Simulation summary

crystal; symmetry; case; functional; result
Cu2SnTe3; Imm2; -; r²SCAN; lowest zone-center optical phonon frequency (negative if imaginary) 47.72 cm-1
TaMo5; Cmmm; -1% biaxial strain in the (001) plane; PET-OMAD-S (machine-learned potential); lowest zone-center optical phonon frequency (negative if imaginary) 155.1 cm-1
CoPdAs; F-43m, no. 216; at the lattice parameters of RuPdAs; SOGGA; lowest zone-center optical phonon frequency (negative if imaginary) 174.9 cm-1
hcp Hf; P63/mmc; -1% biaxial strain in the (10-10) plane; HSEsol; lowest zone-center optical phonon frequency (negative if imaginary) 83.79 cm-1
Zr2N; I41/amd, no. 141; +1.5% biaxial strain parallel to (001); PET-OMat-S (machine-learned potential); lowest zone-center optical phonon frequency (negative if imaginary) 158.1 cm-1
Cd2Zn2SSe3; R3m, no. 160; -; GGA-PBEsol; lowest zone-center optical phonon frequency (negative if imaginary) 28.12 cm-1
NaAuPbSe2; P2/c, no. 13; -; MACE-MPA-0 (machine-learned potential); lowest zone-center optical phonon frequency (negative if imaginary) 34.69 cm-1
GaSbSe4; P-42c; on the lattice of GaPSe4; r²SCAN+D3(BJ); lowest zone-center optical phonon frequency (negative if imaginary) 44.95 cm-1
LaMgPtGe2; I-4m2, no. 119; -; GGA-PBEsol; "lowest zone-center optical phonon frequency (negative if imaginary) 71.89 cm-1; phonon-limited basal-plane resistivity at 300 K 17.85 uOhm cm; phonon-limited electrical resistivity ρ_c at 300 K 25.84 uOhm cm; λ 0.248; electron mean free path at 300 K 12.61 nm"
Sc3Se2SF3; R32; -; r²SCAN; "lowest zone-center optical phonon frequency (negative if imaginary) 65.38 cm-1; average high-frequency dielectric constant 7.929; zero-frequency electronic refractive index (directional average) 2.816"
ThCdNAs; R-3m, no. 166; +1.5% strain along the [11-20] axis, no transverse cell relaxation; HSE06; lowest zone-center optical phonon frequency (negative if imaginary) 62.45 cm-1
β1-Cu3Al; Fm-3m, no. 225; -; HSE06; lowest zone-center optical phonon frequency (negative if imaginary) 153.8 cm-1
Au2Ag8InSb; C2/m; -; r²SCAN; lowest zone-center optical phonon frequency (negative if imaginary) 48.18 cm-1
AlSCl; P3m1; -; HSE06+D3; lowest zone-center optical phonon frequency (negative if imaginary) 81.49 cm-1
Ti2W2CN; Imm2, no. 44; -; GGA-PBEsol; "lowest zone-center optical phonon frequency (negative if imaginary) 119.2 cm-1; λ 0.691; electron mean free path at 300 K 2.555 nm"
LuGa4N5; I4/m, no. 87; -; GGA-PBEsol; "lowest zone-center optical phonon frequency (negative if imaginary) -207.9 cm-1; average high-frequency dielectric constant 9.062; zero-frequency electronic refractive index (directional average) 3.010"
AcAg2BS4; I222, no. 23; under uniaxial strain of -2.4% in the [100] direction; r²SCAN; lowest zone-center optical phonon frequency (negative if imaginary) 23.42 cm-1
cubic magnesium dioxide; -; -; LDA; "lowest zone-center optical phonon frequency (negative if imaginary) 219.1 cm-1; average high-frequency dielectric constant 3.048; zero-frequency electronic refractive index (directional average) 1.746; birefringence (n_e − n_o) 0.000"
V2MoN3; R32, no. 155; -; PET-MAD-S 1.6 (machine-learned potential); lowest zone-center optical phonon frequency (negative if imaginary) 286.0 cm-1
Na2ScBiS4; P2/m, no. 10; -; r²SCAN; "lowest zone-center optical phonon frequency (negative if imaginary) 75.20 cm-1; average high-frequency dielectric constant 6.433; zero-frequency electronic refractive index (directional average) 2.536"
VRh; Cmmm, no. 65; under uniaxial strain of -0.8% in the [001] direction; r²SCAN; lowest zone-center optical phonon frequency (negative if imaginary) 142.5 cm-1
Sc4Mo2AsTe; Cmmm, no. 65; -; HSE06; lowest zone-center optical phonon frequency (negative if imaginary) -151.5 cm-1
Cd2HgZnSe4; Cm; +0.8% biaxial strain in the (001) plane; r²SCAN; lowest zone-center optical phonon frequency (negative if imaginary) 24.68 cm-1
SrMgZnGa2; I-4m2, no. 119; at 3 gigapascals; HISS; lowest zone-center optical phonon frequency (negative if imaginary) 103.4 cm-1
TaNbIn; I4mm, no. 107; -; GGA-PBEsol; "lowest zone-center optical phonon frequency (negative if imaginary) 144.8 cm-1; phonon-limited basal-plane resistivity at 300 K 20.54 uOhm cm; phonon-limited electrical resistivity ρ_c at 300 K 88.00 uOhm cm; λ 0.396; electron mean free path at 300 K 4.795 nm"
Ba2H3Cl; P-3m1, no. 164; -; r²SCAN; "lowest zone-center optical phonon frequency (negative if imaginary) 70.93 cm-1; average high-frequency dielectric constant 3.828; zero-frequency electronic refractive index (directional average) 1.956; birefringence (n_e − n_o) -0.123"
W2SnS3Se3; Cm, no. 8; +0.8% biaxial strain parallel to (001); PET-OMat-S+D3(BJ) (machine-learned potential); lowest zone-center optical phonon frequency (negative if imaginary) 55.68 cm-1
In3Ga2B2Bi7; R3m, no. 160; -; r²SCAN; lowest zone-center optical phonon frequency (negative if imaginary) 17.40 cm-1
Au2SbSn; Pm, no. 6; -; MACE-MPA-0 (machine-learned potential); lowest zone-center optical phonon frequency (negative if imaginary) 32.18 cm-1
IrPtNiSi3; R3m, no. 160; at the lattice parameters of CoPtNiSi3; GGA-PBEsol; lowest zone-center optical phonon frequency (negative if imaginary) 86.32 cm-1
Zr2TiAu; P4/mmm, no. 123; -0.8% biaxial strain parallel to (100); GGA-PBEsol; lowest zone-center optical phonon frequency (negative if imaginary) 92.03 cm-1
InGa4AlNSb5; Cm, no. 8; -; PET-OMat-S (machine-learned potential); lowest zone-center optical phonon frequency (negative if imaginary) 36.63 cm-1